DFT results

## MoCuCo2 [P4/mmm], on the lattice of TaCuCo2
GGA-PBE results
density of states within about 0.2 eV of the Fermi level: 1.165 states/eV per atom
mean Fermi velocity: 2.480 10⁵ m/s
largest spin moment on one atom: 0.000 μB

## platinum monogermanide [#166]
GGA-PBE results
density of states within about 0.2 eV of the Fermi level: 0.467 states/eV per atom
mean Fermi velocity: 3.012 10⁵ m/s

## ZrReS₂Te₂ [#187], P = 1 GPa
rev-vdW-DF2 results
density of states within about 0.2 eV of the Fermi level: 0.941 states/eV per atom

## TiHfSi [#194], (0001) biaxial strain, ε = -1.2%
GGA-PBE results
remark: doubtful
density of states within about 0.2 eV of the Fermi level: 0.367 states/eV per atom

## rock-salt hafnium nitride [#225], P = 3 GPa
SCAN results
density of states within about 0.2 eV of the Fermi level: 0.288 states/eV per atom
mean Fermi velocity: 11.44 10⁵ m/s

## titanium monosilicide [#65]
LDA (VWN) results
density of states within about 0.2 eV of the Fermi level: 0.566 states/eV per atom

## Sn₂SiGe₃ [#156], (0001) biaxial strain, ε = +1%
GGA-PBEsol results
density of states within about 0.2 eV of the Fermi level: 0.058 states/eV per atom
energy relative to the unstrained cell: 1.951 meV/atom
mean in-plane stress, positive in tension: 1.296 GPa

## Rb₄WS₄ [#215]
MS2 results
density of states within about 0.2 eV of the Fermi level: 1.026 states/eV per atom

## CsHgSe [#63], lattice fixed to that of CsAuSe
GGA-PBEsol results
density of states within about 0.2 eV of the Fermi level: 0.922 states/eV per atom

## NbBGe2 [R3m]
revTPSS results
density of states within about 0.2 eV of the Fermi level: 0.331 states/eV per atom
mean Fermi velocity: 6.580 10⁵ m/s

## Ge₃C [#160]
r2SCAN meta-GGA results
density of states within about 0.2 eV of the Fermi level: 0.114 states/eV per atom

## NbMoN₂ [#187], P = 2.5 GPa
GGA-PBE results
density of states within about 0.2 eV of the Fermi level: 0.455 states/eV per atom
mean Fermi velocity: 4.807 10⁵ m/s